First-principles data

Crystal, Symmetry, System, Functional, Remark, Result
AgFe₂InTe₄, I4̄2m, -, MACE-MPA-0 (machine-learned potential), -, energy of formation 0.0 eV per atom
rhombohedral antimony, -, +2.25% biaxial (112̄0) strain at constant perpendicular cell length, GGA-PBE, "doubtful: the k-mesh, or the interpolation on it, may be too coarse", density of states within about 0.2 eV of the Fermi level 0.065 states/eV per atom